crystal  space group  experiment  functional  E_f [eV per atom]
Sb2Se2S  R-3m  -  r²SCAN+rVV10  -0.28
Fe2Co3NiGaSi  R3m  -  r²SCAN  -0.32
Mg3InB4  P-6m2  -  r²SCAN  -0.15
Zr2SbN  P63/mmc  -  r²SCAN  -1.25
CaZnPt2O6  Cmmm  -  r²SCAN  -1.35
Cr3C2N  P-62m  -  r²SCAN  -0.17
Hf5MoAl2  R-3m  -  r²SCAN  -0.15
Mn5Si3-type Y5Si3  -  -  r²SCAN  -0.78
ReRu2IrSi6  Pbcn  -  r²SCAN  -0.50
B3 lithium chloride  -  LiCl (cubic, Fm-3m): formation enthalpy -408.4 kJ/mol (298 K)  r²SCAN  -2.06
AsSe (arsenic monoselenide)  I4/mmm  AsSe (monoclinic, P21/c): formation enthalpy -0.2 eV/atom (298.15 K)  rev-vdW-DF2  0.01
RuSi  P-6m2  RuSi (phase not stated): formation enthalpy -84.098 kJ/mol, or -0.43581 eV/atom  r²SCAN  -0.52
SrGa2As2O  R3m  -  r²SCANh  -1.36
ZnSn3O6  Ia-3  -  r²SCAN  -1.44
Hf6CO  P-31c  -  r²SCAN  -1.01
Bi2O3 (bismuth(III) oxide)  R-3c  Bi2O3 (monoclinic, P21/c): formation enthalpy -574 kJ/mol, or -1.19 eV/atom (298 K)  HSE  -1.05
YMg4Cu  Cmmm  -  r²SCAN  -0.13
HgCdAsI  Pna21  -  r²SCAN+rVV10  -0.31
CsHfO2F  P4/mmm  -  r²SCAN+rVV10  -3.25
Ca3NdCu2Al2O10  P21  -  r²SCAN  -2.69
BeB2O4  Pmn21  -  r²SCAN  -2.62
CsMo3S3  P63/m  -  optB86b-vdW  -0.90
LiMgCoNiGe2  Pmm2  -  r²SCAN  -0.28
WRu2  Cmcm  -  r²SCAN  0.06